* 4H-SiC in P63mc, C on Si's site next to F on C's site, on the hexagonal site of Si and the quasi-cubic site of C, net spin 0 μB at charge +1 and 1 μB at charge 0: HISS (remark: may be a broken-symmetry spin state; other motions may carry the capture; the carrier changes its orbital on the way; one vibration describes it poorly; such barriers missed their lab check, and real ones can be far lower) non-radiative electron-capture barrier by Marcus theory, starting from charge state +1 0.06 eV